compound; space group; system; theory; remark; result
Pca2₁ ZrO2 with an uncompensated oxygen-vacancy concentration of 3.12% of the O sublattice; -; clamped to the polar phase's (111) plane at +2% biaxial strain, in its own lowest orientation, Zr32O62 cell; r2SCAN+rVV10; not checked against measurements; calculated band-gap energy (counting any defect levels) 1.52 eV
Ti replacing Hf in amorphous HfO2 between ruthenium (0001) electrodes; -; 2.8 Å from the electrode's outer plane at interface 1, at a site bonded to 5 O + 3 Ru, 10.5×10¹³ per cm²; HSE06 hybrid DFT; "one site in one model; includes a wider rearrangement of the stack; another form of the defect shifts it differently; run without spin; only its sign was checked against measurements"; change in the barrier to electrons at the gate electrode (positive when the effective work function goes up) 0.18 eV
amorphous InGaO_x (In/Ga = 3/1); -; "O atom (bonded to 3 In and 1 Ga; 3.48 Å from the defect) at interstitial H (charge -1; as H on metal; nearest metals In at 1.8 Å, In at 1.9 Å, In at 2.9 Å, In at 3.2 Å and In at 3.3 Å)"; HSE06 on r2SCAN geometries; "such values missed their lab check; a learned potential made the glass; usually not the lowest form at this charge"; ¹⁷O quadrupolar coupling constant C_Q 1.57 MHz
clean silicon (111) surface with its 2×2 adatom–rest-atom reconstruction; -; "Cl atom (in Cl3Zr; bonded to Zr; one of 3 alike) of reacted ZrCl4 (split into Cl3Zr (on Si) and Cl (on Si)), coverage 0.65 per nm²"; HSE06 ΔSCF on r2SCAN+rVV10 geometries; "its lab check passed, but had no case like this; the real surface's full reconstruction is left out; other products may be lower"; Cl 2p3/2 BE (vs. E_vac of the adsorbate-free surface, one-point calibration to experiment) 203.42 eV
amorphous phase of In-Ga-Zn-O with 1:4:1 cation stoichiometry; -; "O atom (bonded to 2 Ga and 1 Zn; 2.85 Å from the defect) at an O vacancy (charge +2; the missing O was bonded to 2 Ga and 1 Zn; nearest metals Ga at 2.0 Å, Ga at 2.3 Å, Ga at 2.6 Å, Zn at 2.7 Å and In at 3.4 Å)"; r2SCAN meta-GGA; "not checked against measurements; a learned potential made the glass; includes a lasting rearrangement of the glass; without the cell's charged background, about 0.2 eV higher per unit of positive charge; with the core hole its sign may differ"; "initial-state O 1s binding energy relative to the average for oxygen in the defect-free film 0.19 eV; defect-induced initial-state shift in the O 1s binding energy of the same atom 0.44 eV"
OH-terminated α-cristobalite SiO2(101) with 4.9 OH nm⁻² as single silanols; -; "reaction O-SiMeCl2* + NH3 → O-SiMeCl(NH2)* + HCl (co-reactant's ligand exchange; following O-H* + SiMeCl3 → O-SiMeCl2* + HCl; the grafted Si is bonded to one O of the surface), 1.63 nm² cell"; HSE06-D3(BJ)//r2SCAN+rVV10; not checked against measurements; "reactant adsorption energy (negative if bound) -0.72 eV; overall reaction energy ΔE (isolated reactants → isolated products) 0.18 eV; overall reaction energy at the most favourable site found (isolated reactants → isolated products) 0.14 eV; energy change on going from infinitely separated reactants to surface-bound products, before any desorb -0.28 eV; desorption energy E_des of the gaseous product 0.46 eV"
interstitial O near the interface of amorphous ZrO2 on amorphous Al2O3; -; 4.9 Å into the amorphous Al2O3 from interface 1, bonded to 2 Al + 1 O at charge +2, bonded to 4 Al at charge -2; HSE06 hybrid DFT; "one site in one model; not converged with the cell's size; this method missed its lab check"; effective correlation energy U_eff at charge state +1 0.84 eV
tetragonal PbTiO3; P4mm; titanium-site vanadium; DD-RSH-CAM; "less sure for a partly filled d or f shell; this method missed its lab check"; "ε(+/0) − Ev 0.71 eV; Ec − ε(+/0) 3.15 eV; ε(0/-) − Ev 2.16 eV; Ec − ε(0/-) 1.70 eV"